First-principles data

| Formula | Symmetry | Case | Theory | Remark | Result |
|---|---|---|---|---|---|
| Li₂YZr | #225 | on the lattice of YZrZn2 | PBEsol | doubtful | ⟨v_F⟩ 2.384 10⁵ m/s |
| half-Heusler GeNiTi | - | - | r2SCAN | - | cell volume per atom 14.8 Å3/atom |